Calculated properties

| compound | space group | functional | D_calc [g cm⁻³] | energy above the lowest-energy combination of other phases [meV atom⁻¹] | cohesive energy per atom [eV/atom] |
|---|---|---|---|---|---|
| KTaS3 | P21/m | r2SCAN+rVV10 | 4.03 | -3 | 4.99 |